Simulation summary

Task: estimate the G0W0@r2SCAN (with r2SCAN's spin-orbit coupling added) result for Hg2GeTe4 (P2_12_12_1).
Answer: calculated least direct gap by G0W0 with spin-orbit coupling 0.58 eV and calculated excess of the least direct gap over the band gap by G0W0 with spin-orbit coupling 0.00 eV